Simulation summary

1. Si, Zn_Si-Cr_i, charge 0, spin 2, about Cs symmetry, nucleus: Si with 3 Si at 2.34 to 2.38 Å, 1 Zn at 2.43 Å and 1 Cr at 2.70 Å, 2.7 Å from the atom with the most spin: r2SCAN on HSE06 geometries (remark: the isotropic part lacks core polarization) isotropic ²⁹Si hyperfine coupling a -0.59 MHz, axial ²⁹Si hyperfine coupling b (A∥ = a + 2b) -2.59 MHz
2. amorphous gallium-zinc oxide (1:2 Ga:Zn), O atom (neighbours Zn at 1.81 Å (which has 3 O), Ga at 1.86 Å (4 O), Zn at 1.99 Å (4 O); 2.44 Å from the defect) at an O vacancy (charge +2; the missing O was bonded to 1 Ga and 3 Zn; nearest metals Ga at 2.1 Å, Zn at 2.4 Å, Zn at 2.4 Å, Zn at 2.6 Å and Zn at 3.3 Å): LAK with a full core hole on r2SCAN geometries (remark: such values missed their lab check; a learned potential made the glass; includes a lasting rearrangement of the glass) shift of the onset of the O K-edge absorption (relative to the same atom without the defect) -1.01 eV, shift of the centroid of the O K-edge absorption (relative to the same atom without the defect) -0.12 eV
3. amorphous In-Ga-Zn oxide (In:Ga:Zn = 2:1:2), In atom (with a share of the trapped electrons; neighbours O at 2.14, 2.20 and 2.27 Å; nearest metal In at 2.84 Å; 3.62 Å from the defect) at interstitial H (charge -1; as a hydroxyl; nearest metals Zn at 2.5 Å, In at 2.7 Å, In at 2.8 Å, In at 3.0 Å and Zn at 3.1 Å): LAK on r2SCAN geometries (remark: such values missed their lab check, which had only other elements; a learned potential made the glass; metals trap two of the electrons, and in HSE06 such forms are almost never as stable as charge +1; includes a lasting rearrangement of the glass) quadrupole coupling C_Q of ¹¹⁵In -322 MHz, field-gradient asymmetry η 0.63
4. gaseous SnH2(C2H4), name: (ethylene)dihydridotin: binary-encounter-Bethe (BEB) theory on G0W0 levels//ωB97X-D3(BJ) (remark: this method missed its lab check) peak total electron-impact ionization cross section 11.5 Å²
5. Cl/ZrN(100) with 14.3 Cl atoms nm⁻² adsorbed on the originally clean surface, reaction HCl(g) → Cl(surface) + 1/2 H2(g), simulation cell with a 0.84 nm² cross-section parallel to the surface: r2SCAN+rVV10 (remark: not checked against measurements; a rebuilt layer, which a real surface needn't reach; its electronic state is in doubt; the slab may be too thin; this coverage is unstable against its neighbours, or a lower structure was missed) mean reaction energy (from zero up to this coverage) -1.51 eV
6. an As vacancy near the interface of Al2O3 on cation-terminated In0.5Ga0.5As(001), 4.9 Å into the In0.5Ga0.5As from interface 1, the upper cation-terminated (001) face of In0.5Ga0.5As against Al2O3: DFT-r2SCAN (remark: one site in one model; one charge is only metastable; includes a wider rearrangement of the stack; the same calculation in HSE06 missed its lab check) transition level above valence band of In0.5Ga0.5As (+3/+1) -0.48 eV, transition level above valence band of In0.5Ga0.5As (+2/+1) -0.72 eV, transition level above valence band of In0.5Ga0.5As (+1/0) 0.55 eV, transition level above valence band of In0.5Ga0.5As (+1/-1) 0.50 eV, transition level above valence band of In0.5Ga0.5As (0/-1) 0.46 eV, transition level above valence band of In0.5Ga0.5As (-1/-2) 0.88 eV
7. (101)-oriented NbAl3 surface in I4/mmm, tI8 D0₂₂, stepped surface, 17.5 Å slab, 5.07 Å × 7.42 Å cell, interaxial angle 73°, Al atom whose height is 0.74 Å below the outermost atom: DFT-r2SCAN (remark: r2SCAN probably overstates the clean faces' magnetism) Bader charge 0.02 e, shortest Al-Al distance 2.685 Å, atomic magnetic moment 0.01 μB
8. amorphous In-Zn oxide (In:Zn = 5:1), O atom (bonded to 1 In and 3 Zn; 3.21 Å from the defect) at an O vacancy holding one H (charge +1; as H on metal; the missing O was bonded to 3 In and 1 Zn; nearest metals In at 2.1 Å, In at 2.2 Å, In at 2.6 Å, Zn at 3.3 Å and In at 3.4 Å): DFT-r2SCAN (remark: not checked against measurements; a learned potential made the glass; without the cell's charged background, about 0.2 eV higher per unit of positive charge; with the core hole its sign may differ) initial-state O 1s binding-energy shift (relative to its element's mean in the defect-free film) 0.02 eV, initial-state O 1s binding-energy shift (relative to the same atom without the defect) -0.07 eV
9. MgO in Fm-3m, Li on Mg's site next to interstitial H, charge -1, spin 1/2, about C3v symmetry, nucleus: H with 1 Li at 1.69 Å, 3 O at 1.90 Å and 3 Mg at 1.97 Å, part of the defect and with the most spin: r2SCAN on HSE06 geometries (remark: this charge is never the stable one) isotropic ¹H hyperfine coupling a 1211 MHz, axial ¹H hyperfine coupling b (A∥ = a + 2b) 7.11 MHz, net spin on the atom (in its Voronoi cell) 0.516 electrons
10. rocksalt-structured ZnO with substitutional Ce (4.17% of cation sites) and charge-compensating cation vacancies (4.17% of cation sites), fully relaxed, single Zn44Ce2O48 SQS: DFT-PBEsol (remark: the same calculation in HSE06 missed its lab check) calculated band gap (counting any defect levels) 1.07 eV
11. clean CaO(100), reaction Ca* + 2 CH3OH(g) → Ca vacancy holding 2 H + Ca(OCH3)2(g) at a top Ca atom (originally bonded to 5 O), simulation cell with a 1.37 nm² cross-section parallel to the surface: HSE06-D3(BJ)//r2SCAN+rVV10 (remark: r2SCAN+rVV10 missed its lab check on which materials etch) overall reaction energy per atom removed 2.22 eV
12. a-Ga-Zn-O (Ga:Zn = 1:1) containing an O_i defect: HISS (remark: a learned potential made the glass; not checked against measurements; it may sooner change its charge at most sites; a lower hop is often missed) standard deviation over sites of the lowest single-hop barrier (charge 0, the O-O bond passes to another pair of O) 0.23 eV
13. Co(CO)3(NO)* dissociation to Co(CO)2(NO)* + CO* on Co-precovered CoAl(110) (Al/Co termination, 17.6 Co adatoms nm⁻²), 0.91 nm² of surface per periodic cell: rev-vdW-DF2 (remark: this method missed its lab check on clean surfaces' barriers; only an estimate, as no saddle converged; the clean surface's value is doubtful; further bonds break past the saddle) energy of the transition state less that on the clean surface, both relative to the gas -1.02 eV
14. reaction Rh(acac)* + O* → Rh(CH3C(O)CHC(CH2)O)* + OH* on Rh(100), acac: acetylacetonate: RPBE//rev-vdW-DF2 activation barrier from the separately adsorbed reactants 1.05 eV
15. RuAl in Pm-3m, randomly placed Zr atoms on Al sites, 11.8 per 100 lattice sites, or 24% of the Al sites: DFT-PBEsol shortest distance from Zr to the nearest Zr 3.07 Å, shortest distance from Zr to the nearest Al 2.92 Å, shortest distance from Zr to the nearest Ru 2.58 Å, shortest distance from Al to the nearest Al 2.91 Å, shortest distance from Al to the nearest Ru 2.53 Å, shortest distance from Ru to the nearest Ru 2.81 Å
16. ordered Mg0.125Zn0.875Se in F-43m, point defect Si_i, ordered alloy: G0W0 from r2SCAN + r2SCAN relaxation energies (remark: a lower state may be missing; the host's gap may be too narrow; not converged with the cell's size; not checked against measurements) transition level above valence band (+2/0) 1.67 eV
17. InGaZnO4 in P2/m, V_In-V_O, In and O sites in an ordered cation arrangement, the In site with 6 O neighbours (mean distance 2.19 Å), the O site with 3 In + 1 Zn (mean distance 2.12 Å), net moment of 1 μB in charge state +2 and 2 μB in charge state +1, taking the metastable configuration of charge state +2: DD-r2SCAN (remark: may be a broken-symmetry spin state; one charge is never the lowest (negative U); the carrier's state changes on the way, so the curve is extrapolated; from an extrapolated curve; such barriers missed their lab check, and real ones can be far lower) classical capture barrier from the configuration-coordinate curves (electron capture at charge +2) 0.88 eV
18. α-cristobalite SiO2(101) surface with 4.9 single silanol groups per nm², band of the antisymmetric Si-O stretch of O bonded to two Si (one mode per cell) at the reacting site before the step O-SiMe3* + GaMe3 → O-GaMe2* + SiMe4 (earlier: SiMe3(NMe2) binds at O-H and loses NMe2 as HNMe2), cell covering 1.6 square nanometres: rev-vdW-DF2 mean length of the stretching bonds 1.640 Å
19. amorphous indium-gallium oxide (3:1 In:Ga), In atom (neighbours O at 2.11, 2.14, 2.27, 2.28 and 2.37 Å; H at 1.84 Å; nearest metal Ga at 3.30 Å; 1.84 Å from the defect) at interstitial H (charge -1; as H on metal; nearest metals In at 1.8 Å, In at 2.1 Å, In at 2.8 Å, In at 2.9 Å and In at 3.5 Å): HSE06 on r2SCAN geometries (remark: such values missed their lab check, which had only other elements; a learned potential made the glass; usually not the lowest form at this charge; the sign means little, as η is near 1) quadrupole coupling C_Q of ¹¹⁵In 251 MHz, field-gradient asymmetry η 0.87
20. wurtzite GaN in P63mc, As on N's site next to a vacancy of N, net spin 1 μB at charge +2 and 0 μB at charge +1: DFT-r2SCAN (remark: one charge is never the lowest (negative U); one charge would lose its carrier to a band; from an extrapolated curve; such barriers missed their lab check, and real ones can be far lower) classical capture barrier from the configuration-coordinate curves (electron capture at charge +2) 0.94 eV, Marcus capture barrier (electron capture at charge +2) 1.49 eV, Marcus capture barrier (hole capture at charge +1) 0.18 eV
21. an extra Br atom in amorphous TiSi, mean over cells, no tunneling: r2SCAN + harmonic transition-state theory (remark: not checked against measurements; a site's energy may be too low, if the glass itself settled; a most stable site has a host atom moved to another place, and a lower one may have been missed; a saddle's energy may be too low, if the glass itself settled; an unconverged hop may be higher; the chain of hops may not join up in DFT; mostly host atoms move at a saddle, so the prefactor is poor; for H in metallic glasses such barriers are mostly above the measured ones; a learned potential made the glass; may be off by several orders of magnitude) log10 of the diffusivity in m²/s (25 °C) -58.9, log10 of the diffusivity in m²/s (100 °C) -48.5, log10 of the diffusivity in m²/s (400 °C) -30.0
22. gaseous ZrF4(thf), name: tetrafluoro(tetrahydrofuran)zirconium: binary-encounter-Bethe (BEB) theory on G0W0 levels//ωB97X-D3(BJ) (remark: not checked against measurements) peak total electron-impact ionization cross section 20.1 Å², electron energy at the peak of the ionization cross section 96 eV
23. clean (001)-oriented C54 TiSi2 surface, Cl atom (bonded to Mo) of intact adsorbed MoCl5, θ = 0.64 nm⁻²: PBEsol ΔSCF on r2SCAN+rVV10 geometries (remark: not checked against measurements; the thin slab distorts; the surface is metastable, as it has a lower form; at best metastable, as a reacted form is lower; a charge-transfer final state, so the main line may lie higher) core-level Cl 2p3/2 binding-energy shift (relative to Cl bonded to H in gaseous HCl, after adding the adsorbate-free surface's work function) -6.32 eV
24. aqueous cleavage of the Si-Sb bond of Si(OH)3-SbH2 (a cluster model of antimony-doped silicon) by F⁻, associative attack at 1 molar etchant, with 3 more water molecules included explicitly: r2SCAN-D4/SMD//B3LYP-D4 (remark: this method missed its lab check; no saddle was found, so a constrained structure stands in for it) Gibbs energy of the second transition state relative to the separated reactants (Si-Sb breaks, 25 °C) 15.3 kJ/mol
25. clean (111) surface of iridium, C atom (in C10H9Co2O4; bonded to 3 H and C; one of 3 alike) of reacted dicobalt hexacarbonyl tert-butylacetylene (split into C10H9Co2O4 (on Ir), 2 × CO (on Ir) and H (on Ir)), θ = 0.63 nm⁻²: r2SCAN on r2SCAN+rVV10 geometries (remark: other products may be lower) Bader charge of C (ground state) -0.01 e, range of the initial-state C 1s shifts over the like atoms (highest less lowest) 0.09 eV
26. Ge, point defect Cu_Ge, at the measured lattice, charge -1, spin 1, about C3v symmetry, nucleus: Ge with 4 Ge at 2.45 to 2.46 Å, 8.0 Å from the atom with the most spin, mean of 6 alike: r2SCAN on HSE06 geometries (remark: the ground state is unsure; probably depends on the cell's size; sensitive to the k-mesh; the isotropic part lacks core polarization) isotropic ⁷³Ge hyperfine coupling a -1.02 MHz, axial ⁷³Ge hyperfine coupling b (A∥ = a + 2b) -0.55 MHz
27. Nb3Al in Pm-3n: PBEsol on rescaled r2SCAN geometries (remark: not checked against measurements) bulk ballistic conductance per area at 300 K (along [1-10]) 0.994 ×10¹⁵ S/m²
28. titanium replacing one silicon atom 3.4 Å beneath the TiSi(210) surface terminated by silicon and titanium, lattice constants b < c < a: rev-vdW-DF2 height of Ti above the clean surface's top atoms -3.50 Å, displacement of Ti from the lattice site 0.41 Å, distance from Ti to the nearest Ti 2.49 Å, distance from Ti to the nearest Si 2.50 Å, Bader charge of Ti 0.28 e, largest displacement of a host atom 0.29 Å
29. GaAs, Te_As-V_Ga, charge 0, spin 1, about C3v symmetry, nucleus: As with 3 Ga at 2.44 to 2.46 Å, with the most spin, mean of 3 alike: r2SCAN on HSE06 geometries (remark: the ground state is unsure; probably depends on the cell's size; rough, as it's sensitive to the k-mesh) quadrupole coupling eQVzz/h of ⁷⁵As 32.7 MHz
30. a Si dangling bond (backed by two Si and one O) with added CH3 near the interface of HfO2 on Si(001), 0.5 Å into the Si from interface 1, the upper (001) face of Si against HfO2: DFT-HSE06 (remark: one site in one model; the site was built around H, so may be tight; a lower structure may be missing; not checked against measurements) passivation reaction energy (negative if exothermic) exchanging atoms with graphite and H2 molecules (Fermi level at mid-gap of Si) -1.69 eV, passivation reaction energy (negative if exothermic) from CH4, releasing 1/2 H2 (Fermi level at mid-gap of Si) -0.32 eV
31. TiBr4* dissociation to TiBr3* + Br* on the (110) face of Al-terminated Al3Ti carrying 7.1 CH3 per nm², 1.4 nm² of surface per periodic cell: harmonic transition-state theory on optB88-vdW//rev-vdW-DF2 (remark: the same calculation in rev-vdW-DF2 missed its lab check on clean surfaces' barriers; the layer has a lower arrangement that the search missed; the search may have missed a lower arrangement of the layer; the layer is metastable; getting through the layer probably has a higher barrier; may be too fast, as any rise to the separated fragments isn't counted) log10 of the reaction probability per collision from the gas (300 °C, if the layer doesn't block it) -13.0
32. Ru in P63/mmc, W-O pair (W on Ru's site and interstitial O), 96-site supercell: RPBE on rescaled r2SCAN geometries (remark: not checked against measurements; the interaction reaches far, so further shells and periodic images may matter) binding energy (of the most stable configuration found, positive if they attract) 0.357 eV